Calculated properties

romarchite (OSn), two-dimensional crystal, N = 2 layers | PBE+D3(BJ) | ionisation energy: 4.52 eV; vs expt.: OSn (P4/nmm): ionisation energy = 4.65 eV (film, p-type, measured in air, photoelectron spectroscopy in air)
GaInNSb [P3m1], gallium-site tin, x_Sn = 25% | PBEsol | density of states within about 0.4 eV of the Fermi energy: 0.257 states/eV per atom